Computed values

According to r2SCAN, Be4 Mn1 Ti1 (F-43m) has a largest atomic moment of 2.42 μB, a magnetisation of 0.20 T, a size of the spin polarisation at Fermi level of 100 % and a lead of parallel spins over the best other order of 128.5 meV per magnetic atom.
In the lab, Mn4N (Pm-3m) shows an ordered moment of 0.9 μB (for Mn, face-centre Mn site, antiparallel to corner Mn) and a saturation magnetisation of 0.23 T (cubic, 298 K). At the r2SCAN level, ε-tetramanganese nitride shows a largest atomic moment of 4.24 μB, a magnetisation of 1.08 T, a size of the spin polarisation at Fermi level of 19 % and a lead of parallel spins over the best other order of -172 meV per magnetic atom.
According to r2SCAN, Zr2RuAl3 (P63/mmc) has a largest atomic moment of 0.17 μB, a magnetisation of 0.06 T, a size of the spin polarisation at Fermi level of 46 % and a lead of parallel spins over the best other order of 7 meV per magnetic atom.
According to PBE, CsCrBr3 (C2/c) has a largest atomic moment of 3.44 μB, a magnetisation of 0.00 T and a lead of parallel spins over the best other order of -38.9 meV per magnetic atom.